r2SCAN with HSE06 band edges run on orthorhombic AgBaP3O9 (P2_12_12_1, #19), H_i, in the growth that favours it most finished: charge-state +1 formation energy (E_F at the VB maximum) = -0.88 eV, charge-state -1 formation energy (E_F at the VB maximum) = 5.31 eV
r2SCAN+rVV10 with HSE06 band edges run on tetragonal cadmium diarsenide (I4_122, #98), C_As, in the growth that favours it most finished: charge-state 0 formation energy (E_F at the VB maximum) = 3.66 eV, charge-state -1 formation energy (E_F at the VB maximum) = 3.67 eV
r2SCAN+rVV10 with HSE06 band edges run on cubic magnesium mercury telluride (Mg3HgTe4) (P-43m, #215), V_Hg, in the growth that favours it most finished: charge-state +2 formation energy (E_F at the VB maximum) = 1.50 eV, charge-state -1 formation energy (E_F at the VB maximum) = 2.76 eV, charge-state -2 formation energy (E_F at the VB maximum) = 3.88 eV
r2SCAN with HSE06 band edges run on orthorhombic ScTeO3F (Pnna, #52), Zr_Sc, site 4c at 0.25 0 0.18, in the growth that favours it most finished: charge-state +1 formation energy (E_F at the VB maximum) = -2.00 eV, charge-state 0 formation energy (E_F at the VB maximum) = 1.26 eV, charge-state -1 formation energy (E_F at the VB maximum) = 5.00 eV